First-principles data

Compound & Space group & System & Functional & Remark & Highest zone-center phonon frequency [cm⁻¹] \\
\hline
RbBe$_{4}$As$_{3}$ & #123 & - & GAM & without LO-TO splitting & 548 \\
NaCd$_{2}$InSe$_{2}$S$_{2}$ & #42 & - & r2SCAN meta-GGA & without LO-TO splitting & 303 \\
NbNi$_{2}$ & #191 & - & HISS & without LO-TO splitting & 282 \\
PdV & #221 & - & vdW-DF2 & without LO-TO splitting & 142 \\
CaLiScIn & #216 & fixed CaMgScIn cell & HSE06 hybrid DFT & without LO-TO splitting & 270 \\
Ga3AlP2Sb2 & Pmm2 & - & r2SCAN meta-GGA & without LO-TO splitting & 394 \\
Ca$_{3}$BeN$_{2}$O & #123 & - & MACE-MPA-0 (machine-learned potential) & without LO-TO splitting & 1226 \\
B19 TiAu martensite & - & (001) biaxial strain, ε = +1.5% & PET-OMat-S (machine-learned potential) & without LO-TO splitting & 192 \\
Nb$_{3}$Mo$_{3}$CuAl & #146 & - & MACE-MPA-0 (machine-learned potential) & without LO-TO splitting & 280 \\
Sr$_{2}$MgAg & #99 & - & DFT (PBEsol) & without LO-TO splitting & 203 \\
BaSr$_{3}$Sn$_{4}$O$_{12}$ & #123 & - & DFT (PBEsol) & without LO-TO splitting & 772 \\
Al2TeSSe & Cc & on the lattice of Ga2TeSSe & r2SCAN meta-GGA & without LO-TO splitting & 463 \\
KB$_{2}$SbO$_{6}$ & #148 & - & r2SCAN meta-GGA & without LO-TO splitting & 1244 \\
ZrAuGe$_{2}$ & #129 & - & SevenNet-l3i5 (machine-learned potential) & without LO-TO splitting & 197 \\
InBiO$_{2}$ & #194 & - & SevenNet-0 (machine-learned potential) & without LO-TO splitting & 515 \\
Rb$_{2}$BaSrSb$_{2}$ & #115 & - & r2SCAN meta-GGA & without LO-TO splitting & 110 \\
CdZn$_{3}$Se$_{4}$ & #115 & (110) biaxial strain, ε = +1.5% & DFT-LDA & without LO-TO splitting & 236 \\
Hg$_{2}$SeTe & #160 & (11-20) biaxial strain, ε = +3% & PET-OMat-S (machine-learned potential) & without LO-TO splitting & 145 \\
cubic Laves phase NbCr$_{2}$ & - & +2.4% axial strain in the [110] direction & PET-OMat-S (machine-learned potential) & without LO-TO splitting & 385 \\
AuCd-type NbPt & - & +1.8% shear, axes [010] and [001] & r2SCAN meta-GGA & without LO-TO splitting & 208 \\
potassium dichloroargentate & #166 & - & DFT (PBEsol) & without LO-TO splitting & 337 \\
Ca4Ag3AuAs4 & Imm2 & - & SevenNet-l3i5 (machine-learned potential) & without LO-TO splitting & 194 \\
Sc4InAl2N7 & R3m & - & DFT (PBEsol) & without LO-TO splitting & 709 \\
RhNi$_{2}$Ag$_{3}$ & #123 & fixed RhNi$_{2}$Zn$_{3}$ cell & r2SCAN meta-GGA & without LO-TO splitting & 306 \\